Relaxed structures from a DFT study of NF3 adsorbed on hydroxylated monoclinic HfO2(001), with 7.6 bridging OH per nm²

They can include metastable forms and reference structures, such as a clean host or a free molecule. Learned potentials proposed many of the starting structures, and made any amorphous part.

A slab (F3H16Hf32NO72), relaxed in r2SCAN+rVV10 with the first 36 atoms held:
124
Lattice="10.179 0 0 0 10.3684 0 0 0 28" pbc="T T F"
H 3.292 1.962 5
H 8.381 1.962 5.001
H 3.289 7.146 5
H 8.379 7.145 5
O 3.831 1.323 5.473
O 8.92 1.323 5.473
O 3.829 6.508 5.472
O 8.919 6.507 5.472
H 0.565 0.193 5.641
H 5.654 0.192 5.641
H 0.564 5.377 5.64
H 5.653 5.374 5.643
O 4.339 3.885 5.775
O 9.429 3.885 5.775
O 4.34 9.069 5.774
O 9.429 9.069 5.774
O 1.188 0.791 6.1
O 6.277 0.791 6.099
O 1.187 5.975 6.099
O 6.276 5.973 6.1
Hf 2.993 4.966 6.691
Hf 8.083 4.966 6.691
Hf 2.994 10.15 6.691
Hf 8.083 10.15 6.691
Hf 5.069 2.405 6.925
Hf 10.159 2.406 6.925
Hf 5.069 7.59 6.924
Hf 10.158 7.59 6.924
O 1.733 3.438 7.218
O 6.823 3.437 7.218
O 1.733 8.621 7.218
O 6.823 8.621 7.218
O 3.591 1.225 8.029
O 8.681 1.225 8.029
O 3.591 6.409 8.028
O 8.681 6.409 8.028
O 4.033 3.887 8.312
O 9.123 3.887 8.312
O 4.033 9.072 8.313
O 9.125 9.072 8.311
O 0.816 1.643 8.835
O 5.902 1.645 8.837
O 0.815 6.827 8.834
O 5.904 6.829 8.836
Hf 2.463 2.771 9.203
Hf 7.553 2.77 9.202
Hf 2.461 7.956 9.203
Hf 7.553 7.956 9.202
Hf 4.699 0.218 9.657
Hf 9.791 0.217 9.656
Hf 4.699 5.401 9.655
Hf 9.788 5.402 9.654
O 1.296 4.257 9.947
O 6.386 4.257 9.946
O 6.391 9.45 9.939
O 1.299 9.443 9.951
O 3.129 1.327 10.6
O 8.22 1.326 10.598
O 3.129 6.511 10.597
O 8.219 6.51 10.595
O 3.622 3.836 10.876
O 8.71 3.838 10.876
O 3.623 9.024 10.881
O 8.715 9.022 10.874
O 0.363 0.904 11.537
O 5.448 0.899 11.54
O 0.364 6.09 11.53
O 5.446 6.08 11.534
Hf 2.055 4.948 11.819
Hf 7.143 4.945 11.818
Hf 2.061 10.136 11.827
Hf 7.145 10.13 11.817
Hf 4.285 2.399 12.276
Hf 9.372 2.397 12.273
Hf 4.287 7.583 12.271
Hf 9.383 7.585 12.269
O 0.852 3.513 12.627
O 5.947 3.505 12.629
O 0.868 8.691 12.627
O 5.966 8.668 12.598
O 2.713 1.283 13.178
O 7.792 1.28 13.171
O 2.708 6.468 13.171
O 7.811 6.461 13.165
O 3.168 3.949 13.434
O 8.257 3.945 13.439
O 8.268 9.131 13.432
O 3.182 9.138 13.455
O 4.987 1.77 14.288
O 10.075 1.763 14.269
O 5.005 6.935 14.26
O 10.093 6.943 14.272
Hf 1.668 2.763 14.54
Hf 6.763 2.762 14.548
Hf 6.778 7.929 14.522
Hf 1.678 7.954 14.547
Hf 3.744 0.226 14.821
Hf 8.829 0.213 14.789
Hf 3.744 5.402 14.784
Hf 8.841 5.394 14.788
O 0.48 4.4 15.347
O 5.568 4.404 15.339
O 0.479 9.589 15.334
O 5.59 9.566 15.264
O 2.337 1.281 15.711
O 7.473 1.284 15.718
O 2.408 6.489 15.719
O 7.489 6.466 15.713
H 6.209 10.169 15.724
H 1.102 5.002 15.803
H 6.192 5.018 15.78
H 1.099 10.226 15.753
O 8.009 3.842 15.995
O 2.915 3.851 15.984
O 2.925 9.036 16.021
O 8.005 9.023 15.988
H 3.453 8.354 16.445
H 3.478 3.241 16.465
H 8.546 3.199 16.464
H 8.541 8.381 16.459
N 4.55 0.832 17.441
F 4.907 2.17 17.599
F 5.593 0.186 18.047
F 3.548 0.691 18.347

A slab (F3H16Hf32NO72), relaxed in r2SCAN+rVV10 with the first 36 atoms held:
124
Lattice="10.179 0 0 0 10.3684 0 0 0 28" pbc="T T F"
H 3.292 1.962 5
H 8.381 1.962 5.001
H 3.289 7.146 5
H 8.379 7.145 5
O 3.831 1.323 5.473
O 8.92 1.323 5.473
O 3.829 6.508 5.472
O 8.919 6.507 5.472
H 0.565 0.193 5.641
H 5.654 0.192 5.641
H 0.564 5.377 5.64
H 5.653 5.374 5.643
O 4.339 3.885 5.775
O 9.429 3.885 5.775
O 4.34 9.069 5.774
O 9.429 9.069 5.774
O 1.188 0.791 6.1
O 6.277 0.791 6.099
O 1.187 5.975 6.099
O 6.276 5.973 6.1
Hf 2.993 4.966 6.691
Hf 8.083 4.966 6.691
Hf 2.994 10.15 6.691
Hf 8.083 10.15 6.691
Hf 5.069 2.405 6.925
Hf 10.159 2.406 6.925
Hf 5.069 7.59 6.924
Hf 10.158 7.59 6.924
O 1.733 3.438 7.218
O 6.823 3.437 7.218
O 1.733 8.621 7.218
O 6.823 8.621 7.218
O 3.591 1.225 8.029
O 8.681 1.225 8.029
O 3.591 6.409 8.028
O 8.681 6.409 8.028
O 4.033 3.888 8.314
O 9.125 3.887 8.312
O 4.034 9.071 8.311
O 9.123 9.072 8.311
O 0.815 1.643 8.834
O 5.904 1.644 8.836
O 0.815 6.827 8.834
O 5.902 6.83 8.837
Hf 2.462 2.772 9.204
Hf 7.553 2.772 9.202
Hf 2.463 7.955 9.202
Hf 7.553 7.955 9.202
Hf 4.699 0.217 9.655
Hf 9.788 0.218 9.655
Hf 4.699 5.402 9.656
Hf 9.791 5.401 9.656
O 6.391 4.266 9.939
O 1.296 9.441 9.947
O 6.387 9.441 9.946
O 1.299 4.259 9.951
O 3.129 1.327 10.597
O 8.218 1.326 10.596
O 3.128 6.511 10.6
O 8.22 6.51 10.597
O 3.623 3.84 10.881
O 8.715 3.837 10.874
O 3.622 9.021 10.876
O 8.71 9.022 10.876
O 0.364 0.906 11.53
O 5.446 0.896 11.535
O 0.363 6.088 11.537
O 5.448 6.083 11.54
Hf 7.145 4.946 11.816
Hf 2.061 4.952 11.827
Hf 2.055 10.133 11.818
Hf 7.143 10.13 11.818
Hf 4.287 2.399 12.272
Hf 9.383 2.401 12.269
Hf 4.285 7.584 12.276
Hf 9.372 7.582 12.273
O 0.868 3.507 12.628
O 5.966 3.483 12.598
O 0.852 8.698 12.627
O 5.948 8.689 12.628
O 2.707 1.284 13.171
O 7.811 1.277 13.165
O 2.713 6.468 13.178
O 7.793 6.464 13.171
O 8.268 3.948 13.432
O 3.168 9.133 13.433
O 8.258 9.13 13.439
O 3.182 3.955 13.455
O 5.005 1.752 14.261
O 10.093 1.759 14.273
O 10.075 6.947 14.269
O 4.987 6.955 14.289
Hf 6.777 2.746 14.523
Hf 1.678 2.77 14.547
Hf 1.668 7.948 14.54
Hf 6.763 7.946 14.547
Hf 3.744 0.218 14.784
Hf 8.84 0.21 14.789
Hf 3.744 5.411 14.821
Hf 8.829 5.398 14.789
O 0.479 4.405 15.334
O 5.59 4.384 15.264
O 0.48 9.585 15.347
O 5.569 9.59 15.336
O 2.408 1.305 15.72
O 7.488 1.282 15.713
H 6.209 4.99 15.721
O 2.337 6.466 15.711
O 7.472 6.468 15.718
H 1.099 5.041 15.754
H 1.102 10.187 15.803
H 6.193 10.206 15.775
O 8.006 3.839 15.988
O 2.925 3.852 16.02
O 2.915 9.036 15.984
O 8.009 9.026 15.995
H 3.453 3.171 16.445
H 8.541 3.196 16.459
H 3.475 8.427 16.469
H 8.546 8.383 16.463
N 4.554 6.019 17.443
F 4.916 7.356 17.598
F 5.595 5.37 18.046
F 3.553 5.883 18.352

A slab (F3H16Hf32NO72), relaxed in r2SCAN+rVV10 with the first 36 atoms held:
124
Lattice="10.179 0 0 0 10.3684 0 0 0 28" pbc="T T F"
H 3.292 1.962 5
H 8.381 1.962 5.001
H 3.289 7.146 5
H 8.379 7.145 5
O 3.831 1.323 5.473
O 8.92 1.323 5.473
O 3.829 6.508 5.472
O 8.919 6.507 5.472
H 0.565 0.193 5.641
H 5.654 0.192 5.641
H 0.564 5.377 5.64
H 5.653 5.374 5.643
O 4.339 3.885 5.775
O 9.429 3.885 5.775
O 4.34 9.069 5.774
O 9.429 9.069 5.774
O 1.188 0.791 6.1
O 6.277 0.791 6.099
O 1.187 5.975 6.099
O 6.276 5.973 6.1
Hf 2.993 4.966 6.691
Hf 8.083 4.966 6.691
Hf 2.994 10.15 6.691
Hf 8.083 10.15 6.691
Hf 5.069 2.405 6.925
Hf 10.159 2.406 6.925
Hf 5.069 7.59 6.924
Hf 10.158 7.59 6.924
O 1.733 3.438 7.218
O 6.823 3.437 7.218
O 1.733 8.621 7.218
O 6.823 8.621 7.218
O 3.591 1.225 8.029
O 8.681 1.225 8.029
O 3.591 6.409 8.028
O 8.681 6.409 8.028
O 4.033 3.887 8.314
O 9.124 3.887 8.312
O 4.034 9.071 8.312
O 9.123 9.072 8.312
O 0.815 1.643 8.834
O 5.904 1.643 8.835
O 0.816 6.826 8.833
O 5.903 6.828 8.835
Hf 2.462 2.772 9.203
Hf 7.553 2.772 9.202
Hf 2.463 7.955 9.203
Hf 7.552 7.955 9.202
Hf 4.699 0.217 9.655
Hf 9.788 0.218 9.655
Hf 4.699 5.402 9.656
Hf 9.79 5.401 9.655
O 6.388 4.261 9.943
O 1.297 9.442 9.947
O 6.386 9.441 9.948
O 1.297 4.257 9.951
O 3.13 1.327 10.597
O 8.219 1.327 10.597
O 3.129 6.511 10.599
O 8.22 6.511 10.597
O 3.621 3.84 10.88
O 8.713 3.838 10.875
O 3.623 9.022 10.877
O 8.71 9.024 10.879
O 0.364 0.907 11.531
O 5.449 0.901 11.534
O 0.363 6.09 11.533
O 5.45 6.087 11.536
Hf 7.144 4.948 11.818
Hf 2.057 4.95 11.824
Hf 2.055 10.132 11.819
Hf 7.143 10.13 11.821
Hf 4.285 2.399 12.273
Hf 9.38 2.401 12.271
Hf 4.289 7.585 12.275
Hf 9.373 7.582 12.273
O 0.861 3.512 12.631
O 5.954 3.5 12.613
O 0.855 8.696 12.624
O 5.951 8.689 12.63
O 2.707 1.284 13.172
O 7.806 1.278 13.168
O 2.716 6.468 13.176
O 7.796 6.464 13.17
O 8.262 3.943 13.433
O 3.176 3.953 13.45
O 3.17 9.134 13.435
O 8.26 9.127 13.447
O 4.999 1.757 14.26
O 10.091 1.759 14.275
O 4.998 6.947 14.284
O 10.089 6.938 14.261
Hf 6.768 2.755 14.529
Hf 1.675 7.942 14.536
Hf 1.68 2.767 14.551
Hf 6.764 7.948 14.556
Hf 3.745 0.218 14.787
Hf 8.834 0.215 14.791
Hf 3.743 5.408 14.809
Hf 8.841 5.393 14.784
O 0.482 4.401 15.344
O 5.574 4.379 15.306
O 0.469 9.575 15.34
O 5.579 9.611 15.321
O 2.41 1.307 15.722
O 7.476 1.286 15.714
O 2.368 6.474 15.717
O 7.511 6.478 15.717
H 6.201 10.241 15.745
H 1.102 5.021 15.784
H 6.183 4.959 15.8
H 1.093 10.168 15.803
O 8.003 3.843 15.988
O 2.922 3.859 16.013
O 2.904 9.037 15.974
O 8.005 9.036 16.013
H 8.576 8.386 16.43
H 3.459 3.202 16.464
H 8.529 3.201 16.47
H 3.347 8.442 16.58
F 4.979 6.181 17.509
N 5.629 7.427 17.548
F 4.706 8.18 18.265
F 6.594 7.209 18.477

A slab (F3H16Hf32NO72), relaxed in r2SCAN+rVV10 with the first 36 atoms held:
124
Lattice="10.179 0 0 0 10.3684 0 0 0 28" pbc="T T F"
H 3.292 1.962 5
H 8.381 1.962 5.001
H 3.289 7.146 5
H 8.379 7.145 5
O 3.831 1.323 5.473
O 8.92 1.323 5.473
O 3.829 6.508 5.472
O 8.919 6.507 5.472
H 0.565 0.193 5.641
H 5.654 0.192 5.641
H 0.564 5.377 5.64
H 5.653 5.374 5.643
O 4.339 3.885 5.775
O 9.429 3.885 5.775
O 4.34 9.069 5.774
O 9.429 9.069 5.774
O 1.188 0.791 6.1
O 6.277 0.791 6.099
O 1.187 5.975 6.099
O 6.276 5.973 6.1
Hf 2.993 4.966 6.691
Hf 8.083 4.966 6.691
Hf 2.994 10.15 6.691
Hf 8.083 10.15 6.691
Hf 5.069 2.405 6.925
Hf 10.159 2.406 6.925
Hf 5.069 7.59 6.924
Hf 10.158 7.59 6.924
O 1.733 3.438 7.218
O 6.823 3.437 7.218
O 1.733 8.621 7.218
O 6.823 8.621 7.218
O 3.591 1.225 8.029
O 8.681 1.225 8.029
O 3.591 6.409 8.028
O 8.681 6.409 8.028
O 4.034 3.887 8.312
O 9.123 3.887 8.312
O 4.035 9.072 8.311
O 9.123 9.072 8.313
O 0.814 1.645 8.836
O 5.905 1.642 8.834
O 0.815 6.827 8.835
O 5.904 6.827 8.834
Hf 2.463 2.771 9.203
Hf 7.552 2.771 9.203
Hf 2.463 7.956 9.202
Hf 7.551 7.956 9.203
Hf 4.701 0.217 9.657
Hf 9.788 0.218 9.657
Hf 4.698 5.402 9.655
Hf 9.788 5.402 9.655
O 1.296 4.256 9.947
O 6.386 4.257 9.947
O 1.299 9.447 9.942
O 6.387 9.442 9.95
O 3.13 1.326 10.598
O 8.217 1.327 10.6
O 3.129 6.511 10.596
O 8.218 6.511 10.597
O 3.62 3.838 10.878
O 8.711 3.837 10.877
O 3.624 9.022 10.875
O 8.711 9.024 10.88
O 0.359 0.902 11.538
O 5.452 0.905 11.535
O 0.359 6.085 11.532
O 5.452 6.09 11.531
Hf 2.053 4.947 11.818
Hf 7.144 4.948 11.819
Hf 2.054 10.131 11.818
Hf 7.148 10.135 11.825
Hf 4.284 2.398 12.274
Hf 9.374 2.4 12.277
Hf 4.291 7.585 12.271
Hf 9.376 7.583 12.272
O 0.856 3.51 12.631
O 5.942 3.513 12.628
O 0.869 8.677 12.607
O 5.954 8.693 12.627
O 2.704 1.28 13.172
O 7.801 1.283 13.179
O 2.717 6.463 13.166
O 7.797 6.468 13.171
O 3.168 3.946 13.441
O 8.258 3.948 13.435
O 3.176 9.132 13.435
O 8.268 9.138 13.45
O 4.99 1.761 14.269
O 10.081 1.766 14.286
O 5.001 6.943 14.272
O 10.095 6.932 14.26
Hf 1.675 2.763 14.547
Hf 6.76 2.765 14.543
Hf 1.683 7.935 14.528
Hf 6.766 7.951 14.546
Hf 3.739 0.216 14.791
Hf 8.83 0.224 14.813
Hf 3.746 5.398 14.79
Hf 8.832 5.402 14.786
O 5.564 4.4 15.344
O 0.489 9.563 15.285
O 5.564 9.587 15.336
O 0.472 4.394 15.353
O 2.395 1.297 15.722
O 7.45 1.292 15.719
O 2.397 6.472 15.716
O 7.492 6.486 15.718
H 1.096 5.005 15.797
H 6.187 5.005 15.796
H 1.095 10.159 15.768
H 6.183 10.206 15.777
O 2.916 3.85 16
O 7.998 3.857 15.987
O 2.91 9.03 15.991
O 8.002 9.038 16.009
H 3.458 3.199 16.453
H 8.554 3.231 16.459
H 3.441 8.389 16.468
H 8.531 8.384 16.473
F 9.832 0.707 17.375
N 9.52 1.983 17.887
F 0.484 2.289 18.567
F 8.65 1.671 18.89

A slab (F3H16Hf32NO72), relaxed in r2SCAN+rVV10 with the first 36 atoms held:
124
Lattice="10.179 0 0 0 10.3684 0 0 0 28" pbc="T T F"
H 3.292 1.962 5
H 8.381 1.962 5.001
H 3.289 7.146 5
H 8.379 7.145 5
O 3.831 1.323 5.473
O 8.92 1.323 5.473
O 3.829 6.508 5.472
O 8.919 6.507 5.472
H 0.565 0.193 5.641
H 5.654 0.192 5.641
H 0.564 5.377 5.64
H 5.653 5.374 5.643
O 4.339 3.885 5.775
O 9.429 3.885 5.775
O 4.34 9.069 5.774
O 9.429 9.069 5.774
O 1.188 0.791 6.1
O 6.277 0.791 6.099
O 1.187 5.975 6.099
O 6.276 5.973 6.1
Hf 2.993 4.966 6.691
Hf 8.083 4.966 6.691
Hf 2.994 10.15 6.691
Hf 8.083 10.15 6.691
Hf 5.069 2.405 6.925
Hf 10.159 2.406 6.925
Hf 5.069 7.59 6.924
Hf 10.158 7.59 6.924
O 1.733 3.438 7.218
O 6.823 3.437 7.218
O 1.733 8.621 7.218
O 6.823 8.621 7.218
O 3.591 1.225 8.029
O 8.681 1.225 8.029
O 3.591 6.409 8.028
O 8.681 6.409 8.028
O 4.034 3.887 8.313
O 9.128 3.889 8.31
O 4.036 9.072 8.306
O 9.121 9.07 8.311
O 0.81 1.649 8.839
O 5.904 1.646 8.84
O 0.812 6.832 8.841
O 5.901 6.833 8.837
Hf 2.458 2.777 9.206
Hf 7.554 2.776 9.2
Hf 2.467 7.954 9.198
Hf 7.552 7.953 9.203
Hf 9.785 0.212 9.649
Hf 4.697 0.218 9.654
Hf 4.699 5.4 9.652
Hf 9.8 5.398 9.665
O 1.311 4.274 9.948
O 6.398 4.279 9.929
O 1.301 9.444 9.932
O 6.382 9.435 9.951
O 3.13 1.331 10.594
O 8.22 1.325 10.59
O 3.128 6.51 10.601
O 8.213 6.514 10.619
O 8.715 3.839 10.863
O 3.63 3.851 10.881
O 3.625 9.014 10.861
O 8.704 9.023 10.881
O 0.365 0.887 11.523
O 5.439 0.883 11.54
O 5.448 6.078 11.536
O 0.346 6.068 11.559
Hf 2.079 4.968 11.848
Hf 7.145 4.959 11.812
Hf 2.056 10.121 11.801
Hf 7.135 10.121 11.82
Hf 9.399 2.392 12.238
Hf 4.292 2.417 12.265
Hf 4.278 7.572 12.273
Hf 9.347 7.573 12.29
O 0.897 3.486 12.591
O 6.013 3.451 12.557
O 0.839 8.681 12.604
O 5.958 8.672 12.652
O 7.825 1.26 13.149
O 2.709 1.296 13.152
O 7.754 6.44 13.248
O 2.714 6.496 13.184
O 8.318 3.925 13.408
O 3.16 9.152 13.397
O 3.208 3.983 13.471
O 8.253 9.109 13.459
O 4.985 1.796 14.237
O 10.087 1.778 14.243
O 10.054 6.929 14.246
O 4.973 6.97 14.269
Hf 1.707 2.741 14.505
Hf 6.786 2.725 14.476
Hf 1.66 7.943 14.524
Hf 6.668 8.019 14.597
Hf 3.729 0.228 14.749
Hf 8.905 5.319 14.731
Hf 8.885 0.197 14.756
Hf 3.757 5.432 14.937
O 5.688 4.388 15.113
O 5.65 9.8 15.121
O 0.496 4.409 15.27
O 0.538 9.62 15.291
H 6.274 0.098 15.506
H 1.136 5.139 15.553
H 1.175 10.303 15.638
O 2.304 1.204 15.687
O 7.525 1.285 15.707
O 2.16 6.393 15.666
F 7.604 6.446 15.789
O 2.955 3.724 15.913
H 6.059 4.707 15.945
O 3.046 8.953 15.921
O 8.083 8.99 15.931
O 8.011 3.872 16
H 3.679 8.359 16.342
H 8.536 3.207 16.454
F 5.813 7.918 16.691
H 7.748 9.084 16.825
H 2.898 3.624 16.863
F 4.388 5.708 16.913
N 5.918 6.524 17.91
O 5.472 6.9 18.846

A slab (F3H16Hf32NO72), relaxed in r2SCAN+rVV10 with the first 36 atoms held:
124
Lattice="10.179 0 0 0 10.3684 0 0 0 28" pbc="T T F"
H 3.292 1.962 5
H 8.381 1.962 5.001
H 3.289 7.146 5
H 8.379 7.145 5
O 3.831 1.323 5.473
O 8.92 1.323 5.473
O 3.829 6.508 5.472
O 8.919 6.507 5.472
H 0.565 0.193 5.641
H 5.654 0.192 5.641
H 0.564 5.377 5.64
H 5.653 5.374 5.643
O 4.339 3.885 5.775
O 9.429 3.885 5.775
O 4.34 9.069 5.774
O 9.429 9.069 5.774
O 1.188 0.791 6.1
O 6.277 0.791 6.099
O 1.187 5.975 6.099
O 6.276 5.973 6.1
Hf 2.993 4.966 6.691
Hf 8.083 4.966 6.691
Hf 2.994 10.15 6.691
Hf 8.083 10.15 6.691
Hf 5.069 2.405 6.925
Hf 10.159 2.406 6.925
Hf 5.069 7.59 6.924
Hf 10.158 7.59 6.924
O 1.733 3.438 7.218
O 6.823 3.437 7.218
O 1.733 8.621 7.218
O 6.823 8.621 7.218
O 3.591 1.225 8.029
O 8.681 1.225 8.029
O 3.591 6.409 8.028
O 8.681 6.409 8.028
O 4.039 3.889 8.31
O 9.121 3.888 8.314
O 4.04 9.068 8.302
O 9.119 9.066 8.31
O 0.816 1.646 8.824
O 5.908 1.645 8.831
O 0.812 6.828 8.833
O 5.904 6.828 8.84
Hf 2.462 2.774 9.192
Hf 7.549 2.783 9.208
Hf 2.467 7.948 9.19
Hf 7.548 7.962 9.21
Hf 4.716 0.208 9.646
Hf 9.785 0.219 9.641
Hf 4.711 5.395 9.664
Hf 9.78 5.407 9.661
O 1.292 4.271 9.925
O 1.3 9.444 9.913
O 6.394 4.266 9.961
O 6.398 9.44 9.955
O 3.139 1.32 10.582
O 8.215 1.328 10.599
O 3.131 6.512 10.613
O 8.197 6.523 10.648
O 3.61 3.842 10.863
O 8.709 3.85 10.881
O 3.623 9.013 10.853
O 8.715 9.029 10.882
O 0.368 0.903 11.488
O 5.465 0.895 11.514
O 0.349 6.092 11.523
O 5.458 6.085 11.549
Hf 2.028 4.937 11.804
Hf 2.045 10.131 11.77
Hf 7.185 10.161 11.842
Hf 7.171 4.951 11.868
Hf 4.294 2.381 12.23
Hf 9.376 2.389 12.273
Hf 4.268 7.563 12.255
Hf 9.321 7.572 12.299
O 0.894 3.47 12.576
O 5.957 3.502 12.587
O 0.842 8.675 12.582
O 5.924 8.711 12.623
O 2.703 1.251 13.131
O 7.798 1.321 13.178
O 2.69 6.429 13.21
O 7.75 6.48 13.319
O 3.194 3.913 13.43
O 3.153 9.107 13.39
O 8.304 3.978 13.467
O 8.255 9.162 13.465
O 4.963 1.744 14.174
O 10.128 1.68 14.155
O 4.959 6.92 14.249
O 10.117 6.878 14.175
Hf 1.625 7.982 14.421
Hf 1.686 2.668 14.492
Hf 6.755 2.725 14.483
Hf 6.694 8.038 14.476
Hf 3.752 0.204 14.736
Hf 3.754 5.322 14.749
Hf 8.858 0.289 15.012
Hf 8.901 5.407 14.959
O 0.472 4.236 15.176
O 0.532 9.487 15.246
O 5.499 4.338 15.265
O 5.536 9.613 15.313
H 6.184 10.348 15.59
O 7.188 1.185 15.658
O 2.496 1.302 15.72
H 6.122 4.982 15.673
O 7.122 6.369 15.841
O 2.351 6.475 15.76
O 8.035 8.863 15.888
F 2.928 8.964 15.857
H 0.991 10.014 15.922
O 7.954 3.751 15.961
O 2.858 3.901 16.031
H 0.854 4.567 16
H 3.369 3.228 16.493
H 8.339 3.185 16.638
F 9.598 0.865 16.739
F 9.606 5.952 16.74
H 2.083 6.401 16.681
H 8.037 8.7 16.834
N 7.231 6.638 17.372
O 6.847 5.748 17.977
